First-principles data

rhombohedral double perovskite Sr2CrOsO6 was studied in DFT (r2SCAN), where its volume equals 11.9 Å³/atom.